r2SCAN+D4 predicts that Rh2Pt2La7KTe6 [P-3m1, trigonal] has a modulus of rigidity of 19 GPa and a Young's modulus E of 52 GPa.

r2SCAN+U gives Cu2SrO4 [P4/mnc, tetragonal] a ρ of 4.74 g cm⁻³ and an energy above the convex hull of competing phases of 83 meV/atom.

r2SCAN predicts that a (2-1-12)-oriented Ta6CN2 surface [P-31m, trigonal] has a surface energy γ of 3.13 J m⁻².

HSE06 gives ZnPtO3 [R-3] a calculated direct gap Eg^dir of 3.46 eV and a calculated fundamental gap including spin–orbit effects of 3.32 eV.

r2SCAN predicts that AuPt6Pd2Nb3 [C2/m, monoclinic] has a volume of 15.8 Å³ per atom.

r2SCAN+rVV10 gives Zn2Bi2Sb4Te4Se2S5 [P-3m1, trigonal] a K0 of 35 GPa.

G0W0 with spin-orbit coupling gives LaYGe2O7 [Imma] a calculated electronic band gap of 5.09 eV.

r2SCAN+U predicts that α-V2O5 [Pmmn, orthorhombic] has a magnetic moment of 0.00 μB/atom.